Within r2SCAN+rVV10 with HSE06 band edges, arsenic on the germanium site (As_Ge) in ordered GeSe0.25S0.75 [P-1, no. 2] (chemically ordered alloy, 2i lattice site, coordination shell of 2 S and 1 Se with mean radius 2.47 Å) (remark: this method missed its lab check) is found to have a highest stable charge of 1 e and a lowest stable charge of -1 e.
Within r2SCAN, an In atom (bonded to 6 O; 3.28 Å from the defect) at interstitial H (charge +1; as a hydroxyl; nearest metals In at 2.6 Å, In at 2.6 Å, In at 2.6 Å, In at 2.8 Å and In at 3.2 Å) in indium gallium oxide (amorphous, 3 In per 1 Ga) (remark: such values missed their lab check, which had only other elements; a learned potential made the glass; includes a lasting rearrangement of the glass) is found to have a quadrupole coupling C_Q of ¹¹⁵In of 215 MHz and a field-gradient asymmetry η of 0.66.
the reaction Ni(acac)* → Ni* + acac* on Al-terminated NiAl(100) (acac: acetylacetonate) was studied in rev-vdW-DF2 (remark: the saddle is mainly another motion than the bond's breaking), where its Ni-O distance in the transition state (breaking bond) equals 2.24 Å, its magnitude of the transition state's imaginary frequency (rigid slab) equals 154 cm-1, its net Bader charge on the adsorbate in the transition state equals -3.53 e and its zero-point correction to the forward barrier equals -0.02 eV.
Within ωB97X-D3(BJ), gas-phase ligand exchange between TaHCl4 and SiH4 to form TaH2Cl3 and SiH3Cl is found to have an activation entropy at 298 K and 1 bar (from separated reactants, singlet path) of -146.4 J/(mol K) and a zero-point contribution to the activation enthalpy (from separated reactants, singlet path) of 7.7 kJ/mol.